Computed values

Q: What does r²SCAN+rVV10 give for an isolated slab with 5 metal-atom layers built from bulk P21/c ZrO2 in the (-111) orientation (with 4 H2O taken up on each face per 44 Å² cell) (remark: not checked against measurements)?
A: The effective coordination number in cation layer 1 (counted from the surface, mean of both faces) is 6.7, the effective coordination number in cation layer 2 (counted from the surface, mean of both faces) is 6.7 and the effective coordination number in cation layer 3 (counted from the surface, mean of both faces) is 6.7.